Calculated properties

We ran PBEsol0 on a neutral O vacancy (next to 2 Fe and 2 Sc) in FeScO3 in R32 (40-atom cell) and found that its calculated electronic gap between occupied and empty levels is 2.143 eV, its total magnetization of the cell is 0.000 Bohr magnetons and its largest single-site spin moment (m_max) is 3.953 Bohr magnetons. When a Nb_Zr center in tetragonal zirconium dioxide (1 out of 8) is calculated with PBEsol, the total magnetization of the cell is 1 Bohr magnetons and the largest single-site spin moment (m_max) is 0.435 Bohr magnetons. We ran PBE on a V_Ge^{0} center (next to 2 Ge and 2 Pb) in PbGe3 (lead germanide) in P-4m2, #115 (32-atom supercell) and found that its average outward displacement of the defect's nearest neighbors is -0.395 Å and its largest host-atom relaxation distance is 0.620 Å. When delta′-dititanium nitride is calculated with PBEsol, the density of states within about 0.2 eV of the Fermi energy is 0.414 states/eV per atom.